DFT results

formula & symmetry & system & method & remark & calculated bandgap [eV] & observed \\
\hline
C₃H₅NS₂ & P-1 & at p = 1.5 GPa & HSE06+D3 & - & 3.78 & - \\
Hf2OsIn & P4/mmm & on the lattice of Hf2FeIn & HSE12 & - & 0.00 & - \\
Al₅CoMn₄ & P4/mmm & - & AM05 & - & 0.00 & - \\
CCo₂MgRh & P4/mmm & biaxial ε_∥ = +2.25%, (001) plane & DFT-PBEsol & - & 0.00 & - \\
As₄N₆O & Pnnm & with the lattice vectors of P₄N₆O & r2SCAN+D4 & - & 2.43 & - \\
ZrInAl2 & P4/mmm & - & DFT-HSE06 & - & 0.00 & - \\
Ag₄Au₂Mn₂Pd₃ & C2/m & ferromagnetic & DFT (LDA) & - & 0.00 & - \\
InPt₃ & I4/mmm & uniaxially strained by +2.4% along [110], zero transverse strain & HSE03 & - & 0.00 & unstrained InPt3 (Cu3Au type, Pm-3m): band gap = 0 eV (a metal, no gap) \\
AlFe₂Se₂ & I4/mmm & - & DFT-PBEsol & - & 0.00 & - \\
HfO₆Pd₂ & P-31m & - & r2SCAN0 & - & 3.85 & - \\
AlCo₂GaPd₂Ti₂ & P-4m2 & - & PBEsol+DMFT & - & 0.00 & - \\
C4H12Br6O4Ta2 & P-1 & at 1 GPa & HSE06+D3(BJ) & - & 3.58 & - \\
GeH₂I₂ & C2/m & - & DFT-HSE06 & - & 2.79 & - \\
Cu₂GeMgS₂Se₂ & C2 & - & HSE12 & - & 2.08 & - \\
BiCs₂Na & P6₃/mmc & - & DFT (LDA) & doubtful: the gap is so narrow that the bands may be crossed or inverted & 0.03 & - \\
CaSn2S3 & P-3m1 & - & r2SCANh+SOC & - & 1.00 & - \\
C₅H₆N₂O₅ & P-1 & (001) in-plane biaxial strain of +2.4%, no out-of-plane cell relaxation & HSE06+D3(BJ) & - & 3.66 & - \\
O₄Sb₂Sr₃Te₂ & R-3m & - & HISS+SOC & - & 1.45 & - \\
CaMg₂Pt & Cmcm & - & HSE12s & - & 0.00 & - \\
Al₁₀AsB₂P₇Sb₄ & Cm & - & DFT-PBEsol & - & 0.00 & - \\
AgBaLuS₂Te & Cmcm & - & DFT-HSE06 & - & 1.55 & - \\
Cl₆KNa₂Y & R3 & biaxial ε_∥ = +1.5%, (0001) plane & MN12-SX & - & 6.08 & - \\
BiNbO₆Sn₂ & R3 & +1.5% [11-20] uniaxial strain & mBJ & - & 2.24 & - \\
BaMg₂O₇Si₂ & C2/c & +2% [100] uniaxial strain & DFT-HSE06 & - & 6.38 & - \\
Cs₂I₆Ru & Fm-3m & - & DFT (LDA) & - & 0.00 & - \\
MgPbSe₂ & I-42d & - & DFT-r2SCAN & - & 1.30 & - \\
La₄Ni₃Ru & Pmm2 & with the lattice vectors of La₄RuAu₃ & HSEsol & - & 0.00 & - \\
Nb₂Pt₂S₇Te & Pm & - & DFT (LDA) & doubtful: the gap is so narrow that the bands may be crossed or inverted & 0.11 & - \\
Br₂CuFeI₂ & P1 & biaxial ε_∥ = -1%, (010) plane & r2SCAN+rVV10 & - & 0.84 & - \\
TeSe3O & P1 & +3% uniaxial strain along [010] & B3PW91 & - & 2.19 & - \\
FePt2Ni & P4/mmm & +2.25% shear strain between [110] and [001] & r2SCAN-L & - & 0.00 & - \\
C₂₂H₁₈O₂ & P-1 & at p = 2 GPa & PBEsol+D3(BJ) & - & 1.94 & - \\